Calculated properties

When SnPr3 (#221) is calculated with LDA+U, the V/N is 30.4 Å3/atom.
When B2Al5P7 (#160) (at 2 GPa) is calculated with DFT-r2SCAN, the V/N is 17.7 Å3/atom.
When Ni2Co3RuTa2 (#65) is calculated with DFT-PBEsol, the V/N is 12.2 Å3/atom.
When AlHf3 (#223) is calculated with SG4, the V/N is 20.0 Å3/atom.